DFT results

## RuCo2NiAl2 (space group P3m1)
PET-OMat-S (machine-learned potential) results
G_H: 81.72 GPa
E_Hill: 213.3 GPa
stiffness matrix element C11: 335.3 GPa
stiffness matrix element C12: 127.7 GPa
stiffness matrix element C13: 87.43 GPa
stiffness matrix element C33: 366.4 GPa

## orthorhombic zinc tin diarsenide (space group Amm2)
PET-OMAD-S (machine-learned potential) results
G_H: 26.70 GPa
E_Hill: 69.09 GPa
maximum zone-centre vibrational frequency of the computational cell: 259.9 cm^-1
energy difference ΔE with respect to the I-42d ordered configuration: 35.45 meV atom⁻¹
VRH Poisson's ratio: 0.294
polycrystalline longitudinal sound velocity: 4.066 km s⁻¹
measured: ZnSnAs2 (I-42d): Young's modulus = 97.7 GPa

## Ca2Ir4ZnSi3 (space group P-4m2), on the lattice of Ca2Ir4ZnGe3
PET-OMAD-S (machine-learned potential) results
G_H: 46.16 GPa
E_Hill: 122.8 GPa
stiffness matrix element C11: 183.2 GPa
stiffness matrix element C12: 82.82 GPa
stiffness matrix element C13: 95.23 GPa
stiffness matrix element C33: 170.0 GPa

## tetragonal K2TeAt6 (space group I4/m)
PET-MAD-S 1.6 (machine-learned potential) results
G_H: 3.41 GPa
E_Hill: 9.04 GPa
stiffness matrix element C11: 17.72 GPa
stiffness matrix element C12: 2.03 GPa
stiffness matrix element C13: 6.07 GPa
stiffness matrix element C33: 14.52 GPa

## tetragonal Al2CS (space group I-42d)
DFT-r2SCAN results
G_H: 75.23 GPa
E_Hill: 187.1 GPa
stiffness matrix element C11: 187.4 GPa
stiffness matrix element C12: 85.64 GPa
stiffness matrix element C13: 91.49 GPa

## orthorhombic tantalum cobalt silicide (TaCo3Si5) (space group Imm2)
MACE-MPA-0 (machine-learned potential) results
G_H: 62.98 GPa
E_Hill: 168.7 GPa
VRH Poisson's ratio: 0.339
polycrystalline longitudinal sound velocity: 6.248 km s⁻¹
v_t (polycrystal): 3.082 km s⁻¹
elastic Debye temperature θ_D: 428.8 K

## Mg2Sn2P3Sb (space group C2)
MACE-MPA-0 (machine-learned potential) results
G_H: 19.47 GPa
E_Hill: 52.59 GPa
VRH Poisson's ratio: 0.351
polycrystalline longitudinal sound velocity: 4.713 km s⁻¹
v_t (polycrystal): 2.261 km s⁻¹
elastic Debye temperature θ_D: 251.4 K

## tetragonal Mn-Ni compound Mn3Ni (space group P-4m2)
MACE-MPA-0 (machine-learned potential) results
G_H: 105.1 GPa
E_Hill: 242.1 GPa
maximum zone-centre vibrational frequency of the computational cell: 255.0 cm^-1
VRH Poisson's ratio: 0.152
polycrystalline longitudinal sound velocity: 5.594 km s⁻¹
v_t (polycrystal): 3.585 km s⁻¹

## Mg2SSe (space group I-42d)
vdW-DF2 results
G_H: 20.26 GPa
E_Hill: 53.31 GPa
stiffness matrix element C11: 63.68 GPa
stiffness matrix element C12: 40.48 GPa
stiffness matrix element C13: 40.57 GPa

## cubic ordered Zn0.25Mg0.75S (space group P-43m)
MACE-MPA-0 (machine-learned potential) results
G_H: 9.91 GPa
E_Hill: 24.64 GPa
stiffness matrix element C11: 28.87 GPa
stiffness matrix element C12: 9.52 GPa
stiffness matrix element C44: 10.07 GPa
VRH Poisson's ratio: 0.243

## monoclinic Mo-Fe compound Mo5Fe (space group C2/m)
MACE-MPA-0 (machine-learned potential) results
G_H: 93.22 GPa
E_Hill: 249.8 GPa
VRH Poisson's ratio: 0.340
polycrystalline longitudinal sound velocity: 6.268 km s⁻¹
v_t (polycrystal): 3.085 km s⁻¹
elastic Debye temperature θ_D: 416.9 K

## tetragonal cadmium tin selenide (Cd4SnSe5) (space group I4/mmm)
MACE-MPA-0 (machine-learned potential) results
G_H: 23.72 GPa
E_Hill: 61.96 GPa
stiffness matrix element C11: 84.07 GPa
stiffness matrix element C12: 41.06 GPa
stiffness matrix element C13: 35.32 GPa
stiffness matrix element C33: 87.88 GPa

## rhombohedral manganese titanium chloride (MnTiCl6) (space group R-3)
DFT-PBEsol results
G_H: 22.50 GPa
E_Hill: 52.99 GPa
stiffness matrix element C11: 49.66 GPa
stiffness matrix element C12: 5.28 GPa
stiffness matrix element C13: 18.89 GPa
stiffness matrix element C33: 71.17 GPa

## Ta3AgAu (space group Cm)
PET-OMAD-S (machine-learned potential) results
G_H: 61.57 GPa
E_Hill: 166.0 GPa
maximum zone-centre vibrational frequency of the computational cell: 182.8 cm^-1
energy difference ΔE with respect to the I4mm ordered configuration: -1.361 meV atom⁻¹
VRH Poisson's ratio: 0.348
polycrystalline longitudinal sound velocity: 4.017 km s⁻¹

## cubic Cu3AsSe4 (space group P-43m)
PET-OMat-S (machine-learned potential) results
G_H: 16.35 GPa
E_Hill: 45.21 GPa
stiffness matrix element C11: 79.42 GPa
stiffness matrix element C12: 56.50 GPa
stiffness matrix element C44: 20.75 GPa
VRH Poisson's ratio: 0.383
measured: Cu3AsSe4 (I-42m): shear modulus = 25.2 GPa (298 K, ultrasound), Young's modulus = 70 GPa (298 K)

## monoclinic Ta-Ti-Nb-Mo compound TaTiNbMo3 (space group P2_1/m)
PET-MAD-S 1.6 (machine-learned potential) results
G_H: 64.51 GPa
E_Hill: 169.7 GPa
maximum zone-centre vibrational frequency of the computational cell: 250.3 cm^-1
energy difference ΔE with respect to the P2/m ordered configuration: -1.149 meV atom⁻¹
VRH Poisson's ratio: 0.316
polycrystalline longitudinal sound velocity: 4.860 km s⁻¹

## tetragonal Rb2SCl4 (space group I4/mmm)
DFT-PBEsol results
G_H: 7.13 GPa
E_Hill: 17.96 GPa
stiffness matrix element C11: 20.47 GPa
stiffness matrix element C12: 6.84 GPa
stiffness matrix element C13: 8.71 GPa

## tetragonal zirconium molybdenum germanide (Zr2MoGe2) (space group P4/mbm)
PET-OMAD-S (machine-learned potential) results
G_H: 97.12 GPa
E_Hill: 241.0 GPa
stiffness matrix element C11: 278.5 GPa
stiffness matrix element C12: 125.0 GPa
stiffness matrix element C13: 87.86 GPa
stiffness matrix element C33: 246.2 GPa

## Hf2ZrSiSe8 (space group P-42m)
DFT-PBEsol results
G_H: 20.44 GPa
E_Hill: 57.15 GPa
stiffness matrix element C11: 140.2 GPa
stiffness matrix element C12: 76.55 GPa
stiffness matrix element C13: 66.73 GPa

## cubic Mg-Nb-Cu compound MgNbCu4 (space group F-43m)
PET-OMAD-S (machine-learned potential) results
G_H: 57.09 GPa
E_Hill: 149.1 GPa
stiffness matrix element C11: 181.0 GPa
stiffness matrix element C12: 101.6 GPa
stiffness matrix element C44: 72.88 GPa
VRH Poisson's ratio: 0.306

## tetragonal Co-Pt compound CoPt3 (space group P4/nmm)
DFT-r2SCAN results
remark: doubtful
G_H: 74.18 GPa
E_Hill: 202.7 GPa
stiffness matrix element C11: 393.5 GPa
stiffness matrix element C12: 138.4 GPa
stiffness matrix element C13: 224.3 GPa
stiffness matrix element C33: 318.5 GPa

## cubic K-Ga compound KGa6 (space group Pm-3m)
DFT-r2SCAN results
G_H: 9.00 GPa
E_Hill: 24.88 GPa
stiffness matrix element C11: 84.15 GPa
stiffness matrix element C12: 10.55 GPa
stiffness matrix element C44: 1.48 GPa
VRH Poisson's ratio: 0.382

## Pd6SbTe2 (space group I4mm)
PET-OMat-S (machine-learned potential) results
G_H: 20.79 GPa
E_Hill: 57.91 GPa
stiffness matrix element C11: 114.8 GPa
stiffness matrix element C12: 64.84 GPa
stiffness matrix element C13: 83.00 GPa
stiffness matrix element C33: 127.8 GPa

## PdSiSe (space group Pca21)
DFT-r2SCAN results
G_H: 61.26 GPa
E_Hill: 156.2 GPa
VRH Poisson's ratio: 0.275
polycrystalline longitudinal sound velocity: 5.462 km s⁻¹
v_t (polycrystal): 3.045 km s⁻¹